Calculated properties

compound & symmetry & functional & remark & formation enthalpy [eV atom⁻¹] \\
\hline
ZnVTi$_2$ & P4/mmm, No. 123 & TM & doubtful: it includes the strain energy of another functional's geometry & -0.1 \\